crystal; system; method; remark; result
BMe3 adsorbed on bare Rh(111); associative (non-dissociative) adsorption at 1.01 nm⁻²; r²SCAN+rVV10; -; "net charge of the adsorbed species by Bader partitioning -0.11 e; adsorption-induced work function change -0.87 eV"
SiH2N(C(CH3)(NCH(CH3)2))(CH(CH3)2) adsorbed on Si-terminated NiSi2(111); -; rev-vdW-DF2; -; "net charge of the adsorbed species by Bader analysis -0.31 e; adsorption-induced work function shift Δφ for a surface area of 1.54 nm² per adsorbate -1.27 eV; highest unscaled harmonic adsorbate frequency ω_max 3123 1/cm"
atomic F adsorbed on fluorinated bixbyite In2O3(111), with 10.1 F per nm²; adsorbate density 0.56 nm^-2; r²SCAN+rVV10; "the gap nearly closes, so it's sensitive to the cell and method; one of several forms of this termination; a bond of the surface opens"; "net charge of the adsorbed species by Bader partitioning -0.74 e; adsorption-induced change in vacuum level, ΔE_vac 0.02 eV; absolute Hirshfeld spin moment of the adsorbate 0.00 Bohr magnetons"
Si(nPr)Cl3 adsorbed on bare Mo(110); associative (non-dissociative) adsorption at 0.89 nm⁻²; r²SCAN+rVV10; at best metastable, as a reacted form is lower in r2SCAN+rVV10; "net charge of the adsorbed species by Bader partitioning -0.15 e; adsorption-induced work function change -0.87 eV"
SiBrCl on the Si-terminated (111) surface of C54-phase TiSi2; -; rev-vdW-DF2; some starts fell apart, so it may be short-lived; "net charge of the adsorbed species by Bader analysis -0.30 e; adsorption-induced work function shift Δφ for a surface area of 1.36 nm² per adsorbate 0.22 eV; highest unscaled harmonic adsorbate frequency ω_max 479 1/cm"
SiCl2I adsorbed on the Si-terminated HfSi(210) surface (b < c < a); -; rev-vdW-DF2; -; "net charge of the adsorbed species by Bader analysis -0.79 e; adsorption-induced work function shift Δφ for a surface area of 1.07 nm² per adsorbate 0.48 eV; highest unscaled harmonic adsorbate frequency ω_max 483 1/cm"
SiH3(NEt2) adsorbed on bare RuAl(110); associative (non-dissociative) adsorption at 1.00 nm⁻²; r²SCAN+rVV10; at best metastable, as a reacted form is lower in r2SCAN+rVV10; "net charge of the adsorbed species by Bader partitioning 0.05 e; adsorption-induced work function change -0.70 eV"
CH3CH(CH)OH on Co(0001); -; rev-vdW-DF2; -; "net charge of the adsorbed species by Bader analysis -0.46 e; adsorption-induced work function shift Δφ for a surface area of 0.85 nm² per adsorbate -0.99 eV; highest unscaled harmonic adsorbate frequency ω_max 3563 1/cm"
CH3C(O)CHC(O)CHO on Cu(111); -; rev-vdW-DF2; -; "net charge of the adsorbed species by Bader analysis -1.28 e; adsorption-induced work function shift Δφ for a surface area of 0.9 nm² per adsorbate -0.33 eV; highest unscaled harmonic adsorbate frequency ω_max 3052 1/cm"
Ti(OiPr)4 adsorbed on bare rutile SnO2(110); associative (non-dissociative) adsorption at 0.58 nm⁻²; r²SCAN+rVV10; -; "net charge of the adsorbed species by Bader partitioning 0.21 e; adsorption-induced change in vacuum level, ΔE_vac -1.64 eV"
MeSH adsorbed on TiN(111), with a full layer of O in the places of the next N; associative (non-dissociative) adsorption at 1.08 nm⁻²; r²SCAN+rVV10; an idealized termination; "net charge of the adsorbed species by Bader partitioning 0.18 e; adsorption-induced work function change -1.19 eV"
CH3CHCHCH* on Si-terminated PtSi(011) (setting with b < a < c); -; rev-vdW-DF2; -; "net charge of the adsorbed species by Bader analysis -1.23 e; adsorption-induced work function shift Δφ for a surface area of 1.58 nm² per adsorbate -0.39 eV; highest unscaled harmonic adsorbate frequency ω_max 3027 1/cm"
Si(nPr)(OMe)3 adsorbed on bare Ru(0001); associative (non-dissociative) adsorption at 0.63 nm⁻²; r²SCAN+rVV10; -; "net charge of the adsorbed species by Bader partitioning -0.02 e; adsorption-induced work function change -1.21 eV"
CNC(CH3)NC* on Co/Si-terminated CoSi(100); -; rev-vdW-DF2; -; "net charge of the adsorbed species by Bader analysis -0.48 e; adsorption-induced work function shift Δφ for a surface area of 1.17 nm² per adsorbate -0.63 eV; highest unscaled harmonic adsorbate frequency ω_max 3059 1/cm"
SiH2Cl on Ru/Si-terminated RuSi(110) (CsCl prototype); -; rev-vdW-DF2; -; "net charge of the adsorbed species by Bader analysis 0.05 e; adsorption-induced work function shift Δφ for a surface area of 0.97 nm² per adsorbate 0.19 eV; highest unscaled harmonic adsorbate frequency ω_max 2122 1/cm"
Si2Cl6 adsorbed on fluorinated monoclinic HfO2(-111), with 18.3 F per nm²; coverage 0.76 per nm², intact; r²SCAN+rVV10; the surface is metastable, as it has a lower form; "net charge of the adsorbed species by Bader partitioning 0.04 e; adsorption-induced change in vacuum level, ΔE_vac -0.01 eV"
HfCl4 adsorbed on AlN(10-10), with one F on each top Al and one H on each top N; coverage 1.08 per nm², intact; r²SCAN+rVV10; -; "net charge of the adsorbed species by Bader partitioning 0.04 e; adsorption-induced change in vacuum level, ΔE_vac 0.85 eV"
AlH(N(CH3)2) on the Al/Co-terminated CoAl(110) surface; -; rev-vdW-DF2; -; "net charge of the adsorbed species by Bader analysis 0.67 e; adsorption-induced work function shift Δφ for a surface area of 0.91 nm² per adsorbate -0.55 eV; highest unscaled harmonic adsorbate frequency ω_max 2992 1/cm"
Ta(C2H5)F4 adsorbed on the (110) facet of Al3Ta with Al as the terminating layer; -; rev-vdW-DF2; some starts fell apart, so it may be short-lived; "net charge of the adsorbed species by Bader analysis -2.19 e; adsorption-induced work function shift Δφ for a surface area of 1.4 nm² per adsorbate 0.01 eV; highest unscaled harmonic adsorbate frequency ω_max 2996 1/cm"
(CH3)2NNH2 on F-precovered Ir(111) (11.6 F/nm²); cell cross-section 1.03 nm^2; rev-vdW-DF2; -; "net charge of the adsorbed species by Bader analysis 0.66 e; work function change upon adsorption, ΔΦ -1.83 eV; highest unscaled harmonic adsorbate frequency ω_max 3202 1/cm"
Ir(C2H4)* on Si-terminated IrSi(011) (setting with b < a < c); -; rev-vdW-DF2; -; "net charge of the adsorbed species by Bader analysis -0.54 e; adsorption-induced work function shift Δφ for a surface area of 1.57 nm² per adsorbate -0.25 eV; highest unscaled harmonic adsorbate frequency ω_max 3102 1/cm"
CH3NH adsorbed on Si-terminated CoSi2(111); -; rev-vdW-DF2; -; "net charge of the adsorbed species by Bader analysis -0.61 e; adsorption-induced work function shift Δφ for a surface area of 1.12 nm² per adsorbate -0.62 eV; highest unscaled harmonic adsorbate frequency ω_max 3336 1/cm"
Ni(cyclo[C(CHCH3)CHCHCHCH])(EtCp) adsorbed on Ni/Si-terminated NiSi(111); -; rev-vdW-DF2; some starts fell apart, so it may be short-lived; "net charge of the adsorbed species by Bader analysis -2.66 e; adsorption-induced work function shift Δφ for a surface area of 1.54 nm² per adsorbate -0.95 eV; highest unscaled harmonic adsorbate frequency ω_max 3137 1/cm"
MgCp2 adsorbed on bare anatase TiO2(101); coverage 0.86 per nm², intact; r²SCAN+rVV10; partly dissociated, with a bond stretched by over 18%; "net charge of the adsorbed species by Bader partitioning 0.27 e; adsorption-induced change in vacuum level, ΔE_vac -0.20 eV"